DFT results

TaZn2Al (space group P4/mmm) was studied in PET-OMAD-S (machine-learned potential) (remark: without LO-TO splitting), where its maximum zone-center phonon frequency (no LO-TO splitting) equals 325 cm^-1.